Calculated properties

Task: estimate the DD-r2SCANH with spin-orbit coupling result for TlAsO2 (Pca21).
Answer: calculated bandgap energy 3.68 eV

Q: What does DD-RSH-CAM with spin-orbit coupling give for HgZn2Te3 (Cc)?
A: The calculated bandgap energy is 1.41 eV.

Task: estimate the HSE06 result for CdBeGe2Sb4 (#82).
Answer: calculated bandgap energy 0.45 eV

Q: What does HSE06 give for V2CeCaO8 (#119)?
A: The calculated bandgap energy is 3.35 eV.

Task: estimate the HSE06 result for Pb3SiO8 (#154).
Answer: calculated bandgap energy 0.19 eV

Q: What does HSE06 give for SrBON (#14)?
A: The calculated bandgap energy is 4.77 eV.

Q: What does HSE06 give for CdCa3O4 (#59)?
A: The calculated bandgap energy is 3.18 eV.

Q: What does r2SCAN give for BaPtIn2 (Cmcm)?
A: The calculated bandgap energy is 0.00 eV.

Q: What does G0W0 with spin-orbit coupling give for InB3O6 (#5)?
A: The calculated bandgap energy is 6.73 eV.

Q: What does r2SCAN give for InPtHo (#189) (remark: 4f levels left out)?
A: The calculated bandgap energy is 0.00 eV.

Q: What does HSE06 give for Sc4MgS7 (#8)?
A: The calculated bandgap energy is 1.35 eV.

Task: estimate the r2SCAN+U result for BaTm2NiO5 (Immm) (remark: 4f levels left out).
Answer: calculated bandgap energy 2.75 eV